Calculated properties

Within r²SCAN+rVV10, the band of the umbrella of CH3 bonded to Si (one mode per cell) at the reacting site after the step SiH3CH3(g) → SiH2CH3* + H* (at the two atoms of one dimer (bare Si and bare Si)) on clean Si0.25Ge0.75(001)-2×1 (2.5 nm² cell) (remark: the product may have lower forms) is found to have a harmonic frequency ω of 1262 cm⁻¹ and a harmonic frequency with H replaced by D of 990 cm⁻¹. Within DFT (r2SCAN), a Ni interstitial (Ni_i) in 4H-silicon carbide in P63mc, #186 (4H, q = +1, 1 unpaired spin(s)) (remark: rough, as its electronic state depends on the k-points) is found to have a distance between Ni and its nearest Si neighbour of 2.22 Å, a Ni–Si stretching force constant for the nearest Si atom of 6.8 eV/Å², a distance between Ni and its 2nd closest neighboring Si atom of 2.23 Å, a bond-stretching force constant between nickel and its 2nd closest silicon atom of 7.4 eV/Å², a d(Ni–Si) for the 3rd nearest Si atom of 2.23 Å and a k_stretch(Ni–Si) for the 3rd nearest Si of 6.3 eV/Å². Within B3LYP-D4/C-PCM, the transition state for acid hydrolysis of the Hf-O bond of Hf(OH)F2-OHf(OH)3 (a HfO2 cluster model) by H3O⁺ in water (3 further explicit waters, etchant at 1 mol/L, hydrolysis; at this point: Hf-O breaks) is found to have a d(Hf–O) for the bond to the leaving group of 3.283 Å and an absolute value of the imaginary frequency of 84 cm⁻¹. Within r²SCAN+rVV10, the reaction Nb-O + NH3 → Nb-NH2 + H-O of one molecule with one Nb-O bond in amorphous Nb2O5 (at one 1.86 Å bond picked for a low product, with the attacked Nb bonded to 5 O, and the leaving O to 2 Nb at an angle of 110° to the bond) (remark: a learned potential made the glass; other bonds change too; counted from a lower form of the glass) is found to have a change in zero-point energy on forming the prereaction complex from the gas-phase molecule and the empty glass of 0.14 eV. Within DFT (r2SCAN), an In atom (bonded to 6 O; to 5 O without the defect; 3.86 Å from the defect) at interstitial H (charge -1; as a hydroxyl; nearest metals Ga at 2.4 Å, Ga at 2.5 Å, In at 3.1 Å, Ga at 3.3 Å and Ga at 3.3 Å) in amorphous oxide with a metal composition of In:Ga:Zn = 1:2:1 (remark: such values missed their lab check, which had only other elements; a learned potential made the glass; metals trap two of the electrons, and in HSE06 such forms are almost never as stable as charge +1; includes a lasting rearrangement of the glass) is found to have a nuclear quadrupole interaction constant C_Q(¹¹⁵In) of -165 MHz and a η (EFG) of 0.16. Within DFT (r2SCAN), an isolated 0.81 nm thick (101) slab of HfAl3 in I4/mmm, #139 (D0₂₂ structure, 9 atomic layers, Al-terminated on both faces with the cut 0.90 Å above the next Al layer, 300 K, current along [1-1-1]) (remark: not checked against measurements; partly reconstructed from the ideal cut) is found to have a ballistic conductance per unit width at E − EF = -0.2 eV of 4.40 G₀/nm, a ballistic conductance per unit width at E − EF = -0.1 eV of 3.51 G₀/nm, a ballistic conductance per unit width at E − EF = +0.1 eV of 3.21 G₀/nm and a ballistic conductance per unit width at E − EF = +0.2 eV of 3.25 G₀/nm. Ga_Al near the Al2O3/GaN(0001) interface (a-Al2O3/GaN(000-1) N-face, interface 2, 3.1 Å into the a-Al2O3, site bonded to 4 O) was studied in DFT (r2SCAN) (remark: one site in one model; shallow levels aren't counted), where its charge state stable throughout the band gap of GaN equals 0.00 e. Random substitution of aluminum by rhenium in Al (aluminum) in Fm-3m, #225 (N_defects/N_sites = 2.9/100) was studied in DFT (PBEsol), where its typical Re–Re NN distance equals 4.40 Å, its typical dNN(Re→Al) equals 2.71 Å and its typical Al–Al NN distance equals 2.79 Å. Within rev-vdW-DF2, Sc in place of one Al atom 4.7 Å below the Al-terminated θ-CuAl2(001) surface is found to have a vertical position of Sc above the clean surface's outermost atoms of -4.68 Å, a Sc off-centering distance of 0.40 Å, a shortest Sc–Cu distance of 2.74 Å, a shortest Sc–Al distance of 2.90 Å, a partial charge on Sc from Bader analysis of 1.28 e and a maximum relaxation distance of any host atom of 0.59 Å. Within DFT (r2SCAN), Ag incorporated on the Ge sublattice (Ag_Ge) in tetragonal germania (charge +1, atom: O with 2 Ge at 1.87 to 1.92 Å and 1 Ag at 1.97 Å, 2.0 Å from the defect) is found to have a ground-state Bader charge of O of -1.06 e. Interstitial Ga in zinc-blende GaP in F-43m (net spin 1 μB at charge +2 and 0 μB at charge +1, in a metastable form at charge +1) was studied in hybrid DFT (HSE06) (remark: such energies were too low in their lab check), where its vertical emission energy for radiative capture of an electron by the defect in charge state +2 equals 1.51 eV, its vertical photoionization energy for electron emission from charge state +1 equals 1.75 eV, its vertical PL energy, valence band hole captured by the defect at q = +1 equals 0.51 eV and its vertical optical transition energy for hole ionization at q = +2 equals 0.74 eV. Within r²SCAN+rVV10, the reaction Si-H* + GaEt3 → Si-Et* + GaHEt2 (ligand's swap with surface hydrogen) on Si(100)-(2×1):H (one H per dimer atom) (simulation box cross-sectional area: 1.18 nm2) is found to have a zero-point energy correction to the activation barrier from the adsorbed state of 0.02 eV, a zero-point energy correction to the transition-state energy relative to the separated reactants of 0.03 eV, a ΔZPE of adsorption prior to reaction of 0.01 eV and a zero-point vibrational energy (ZPVE) correction to the energy of reaction, from separated reactants to separated products of 0.00 eV. Within DFT (r2SCAN), Mg at the coincidence interface of Ru(0001) with O-terminated α-quartz SiO2(0001) (one solute atom per 0.82 nm², matched at 13:4 surface cells, rotated by 13.9°, SiO2 strained by -0.9% and -0.9%) (remark: this method missed its lab check; an idealized interface, with no sites tried inside the SiO2; a lower, rearranged form isn't counted; the fracture surfaces are metastable; the bare oxygen-rich face may have a lower form) is found to have a change in Griffith work of interfacial separation per solute atom (Rice-Wang, negative if embrittling), solute on the ruthenium fracture surface of 2.00 eV and a work of separation with solute minus that without, per area (solute on the Ru side of the fracture) of 0.39 J/m^2. Within r²SCAN-D4/SMD//B3LYP-D4, the aqueous cleavage of the Si-Si bond of SiH2-SiH2 in the ring SiH2(SiH2)4 (a cluster model of amorphous silicon) by HF (direct mechanism with no adduct intermediate, 3 additional explicit waters, etchant concentration 1 mol/L) (remark: this method missed its lab check) is found to have a reactant-complex free energy at 25 °C, referenced to the free reactants of 27.8 kJ/mol, a relative free energy of the TS (Si-F formation, Si-Si cleavage and 4 H transfers, separated reactants = 0, 25 °C) of 102.7 kJ/mol and a relative Gibbs energy of the post-reaction complex (25 °C, separated reactants as zero) of -41.5 kJ/mol. Within RPBE//rev-vdW-DF2, the reaction Ru(EtCp)(dmpd)* + O* → Ru(dmpd)* + cyclo[C(CH2CH3)(O)CHCHCHCH]* on Ru(10-15) precovered with 5.9 O per nm² (1.69 nm² cell, dmpd: 2,4-dimethylpentadienyl) (remark: the layer rearranges into a higher form than its reference, and a lower one may exist; the barrier may be far too high, as the path may not begin at the reactant's lowest pose; the search may have missed a lower arrangement of the layer; the barrier may be too low, as DFT didn't follow the whole path; DFT didn't follow the whole path; the saddle is mainly another motion than the bond's breaking) is found to have a barrier height from the separately adsorbed reactants of 4.07 eV. atomic H adsorbed on Al-terminated γ-TiAl(110) precovered with 17.5 F per nm² (slab area 1.37 × 10⁻¹⁴ cm² per cell) was studied in rev-vdW-DF2 (remark: the surface itself rearranges; the layer has a lower arrangement that the search missed; the search may have missed a lower arrangement of the layer; may include a further rebuilding of the surface), where its shortest H-Ti distance (adsorbate H, surface Ti) equals 1.89 Å and its shortest H-Al distance (adsorbate H, surface Al) equals 1.96 Å.